Computed values

Sr₂SnC₃ in P-1 by r²SCAN+rVV10 → density 4.02 g/cc, E_hull (compound itself excluded from the hull) -10 meV/atom, atomization energy per atom 5.48 eV/atom, DOS at the Fermi level 0.15 per eV per atom
ZnGa₂SiO₆ in Cmcm by r2SCAN meta-GGA → density 5.44 g/cc, E_hull (compound itself excluded from the hull) 38 meV/atom, atomization energy per atom 5.16 eV/atom
Sc₂TaNiOs₄B₂ in P4/mbm by r2SCAN meta-GGA → density 13.75 g/cc, E_hull (compound itself excluded from the hull) -36 meV/atom, atomization energy per atom 7.14 eV/atom, DOS at the Fermi level 0.52 per eV per atom
ZrNbMoS₅ in P1 by r²SCAN+rVV10 → density 4.88 g/cc, E_hull (compound itself excluded from the hull) 35 meV/atom, atomization energy per atom 5.63 eV/atom, DOS at the Fermi level 0.06 per eV per atom
Nb₃P₄ in C2 by r²SCAN+rVV10 → density 5.33 g/cc, E_hull (compound itself excluded from the hull) 366 meV/atom, atomization energy per atom 5.55 eV/atom, DOS at the Fermi level 0.67 per eV per atom
Ge₂TaSe₄ in P-3m1 by r²SCAN+rVV10 → density 6.64 g/cc, E_hull (compound itself excluded from the hull) 41 meV/atom, atomization energy per atom 4.40 eV/atom, DOS at the Fermi level 0.27 per eV per atom
Cu₂MgSiTe₄ in Pc by r²SCAN+rVV10 → density 5.22 g/cc, E_hull (compound itself excluded from the hull) 37 meV/atom, atomization energy per atom 3.42 eV/atom
MgC₂ in P6/mmm by r2SCAN meta-GGA → density 1.72 g/cc, atomization energy per atom 5.09 eV/atom, DOS at the Fermi level 0.246 per eV per atom [measured: MgC2 (tetragonal, P42/mnm): density = 2.07 g/cm³]
La₃Ru₇ in P321 by r2SCAN meta-GGA → density 9.31 g/cc, E_hull (compound itself excluded from the hull) 69 meV/atom, atomization energy per atom 5.66 eV/atom, DOS at the Fermi level 0.64 per eV per atom
La₂MgPtSe₅ in P2₁/c by r²SCAN+rVV10 → density 6.48 g/cc, E_hull (compound itself excluded from the hull) 62 meV/atom, atomization energy per atom 4.98 eV/atom
FeInHf₂O₆ in P-1 by r²SCAN+U → density 7.54 g/cc, E_hull (compound itself excluded from the hull) 135 meV/atom
Mg₂MoSe₃ in P-1 by r²SCAN+rVV10 → density 5.07 g/cc, E_hull (compound itself excluded from the hull) 60 meV/atom, atomization energy per atom 4.07 eV/atom
RuV₂O₇ in Imma by r²SCAN+rVV10 → density 3.60 g/cc, E_hull (compound itself excluded from the hull) 160 meV/atom, atomization energy per atom 5.62 eV/atom
Co₂Sn₃Te₃ in R-3 by r2SCAN meta-GGA → density 7.46 g/cc, E_hull (compound itself excluded from the hull) -14 meV/atom, atomization energy per atom 3.47 eV/atom [measured: CoSn1.5Te1.5 (alloy, trigonal, R-3): density = 7.5 g/cm³ (calculated from X-ray cell)]
CdNiO2 in R-3m by r²SCAN+U → density 7.66 g/cc, E_hull (compound itself excluded from the hull) 68 meV/atom
GeIr₂O₆ in P2/c by r2SCAN meta-GGA → density 9.29 g/cc, E_hull (compound itself excluded from the hull) 333 meV/atom, atomization energy per atom 4.81 eV/atom, DOS at the Fermi level 0.29 per eV per atom